DFT results

Crystal	Case	Theory	Remark	Base-10 logarithm of the per-site rate (s⁻¹, per free site) of barrier crossing from the gas at 1 Torr and 100 °C	Base-10 logarithm of the per-site rate (s⁻¹, per free site) of barrier crossing from the gas at 1 Torr and 200 °C	Base-10 logarithm of the per-site rate (s⁻¹, per free site) of barrier crossing from the gas at 1 Torr and 300 °C	Base-10 logarithm of the per-site rate (s⁻¹, per free site) of barrier crossing from the gas at 1 Torr and 400 °C
α-cristobalite SiO2(101) with 4.9 single silanols per nm²	reaction O-SiMe3* + WF6 → O-WF5* + SiMe3F (inhibitor's displacement; following O-H* + SiMe3(NMe2) → O-SiMe3* + HNMe2; the grafted Si is bonded to one O of the surface), 1.63 nm² cell	transition-state theory on RPBE//r2SCAN+rVV10	not checked against measurements; a higher saddle may lie on the way	-49.1	-38.9	-32.3	-27.6